Au1 Cl1 Cs1 Rb1 (space group R3m), (11-20) surface plane, 7.2 Å thin film | r2SCAN+D3(BJ) | electron affinity 1.48 eV
Ge2ZrF8 (space group C2/m) | DFT (LDA) (remark: doubtful) | hole mass (harmonic mean over directions) 1.605 m_e
BaZn2AsSb (space group P4/nmm) | PET-OMAD-S (machine-learned potential) | lowest optical phonon at the zone centre (negative if imaginary) 56.45 cm⁻¹
In4GaAlN6 (space group P3), neutral N vacancy (next to 1 Ga and 3 In), 36-atom cell | DFT-HSE06 | computed widest gap near the Fermi level 2.061 eV | computed gap between filled and empty levels 0.000 eV
C4 K3 N4 O2 Re1 (space group P-1), neutral C-site vacancy (VC) (site 2 of 2), 28 atoms per supercell | DFT-HSE06 | mean outward shift of the defect site's first shell of neighbours -1.111 Å | largest shift of a host atom 1.126 Å
Ag7 Au3 (space group C2/m) | DFT-PBEsol | elastic Debye temperature 212.4 K
CuTa2O6 (space group Imm2), Co substituting for Cu, 1 in 4 | PBEsol+DMFT | largest lasting moment of a d shell in the paramagnet 2.869 μB | largest instantaneous moment of a d shell 2.896 μB
Al9 Fe1 Mg3 Si5 (space group P31m) | r2SCAN+SOC | density of states within about 0.4 eV of the Fermi level 0.215 states/eV per atom
Ca2Ni3O8 (space group C2/m), (110) surface, 15.0 Å film | DFT-r2SCAN | ionization potential 5.42 eV
Pd5 Sn1 (space group C2/m), (100) surface plane, 16.5 Å thin film | OFR2 | density of states within about 0.2 eV of the Fermi level 0.799 states/eV per atom
K4FeOsRu2O12 (space group R3m) | GAM (remark: doubtful) | density of states within about 0.4 eV of the Fermi level 0.482 states/eV per atom | spin polarisation near the Fermi level 12.24 %
Ag1 S2 Sb1 (space group P-1), Cd on the Ag site (CdAg) (2-fold site), 1/8 substitution | SevenNet-0+D3(BJ) (machine-learned potential) (remark: doubtful: it relaxed to a cell whose proportions differ from the given one's by over 8%) | substitution energy -0.72 eV